DFT results

ZnSe, Ni incorporated on the Zn sublattice (NiZn), 25% Ni doping | DFT-HSE06 (remark: doubtful: the cells may be in different spin or electronic states, so their differences needn't come from the stated change) | calculated widest band gap in the vicinity of the Fermi level: 0.857 eV | calculated E_LUMO − E_HOMO: 0.000 eV | maximum local spin moment: 1.349 Bohr magnetons [measured: undoped ZnSe (F-43m): band gap = 2.58 eV (298 K)]